Computed values

monoclinic ordered PbSnSe0.5Te0.75S0.75 (Pm, no. 6) by PBEsol (remark: doubtful: the gap is so narrow that the bands may be crossed or inverted) => calculated band gap 0.05 eV
orthorhombic Hf2NbSi2Ge (Cmmm, no. 65) by r2SCAN => formation energy -0.40 eV per atom
scheelite-type rubidium perrhenate, +3% equibiaxial strain in (100) by PBEsol => volume 19.3 Å³ per atom
monoclinic Co2Pd3Pt4 (C2/m, no. 12) by EAM (force field) => volume 14.0 Å³ per atom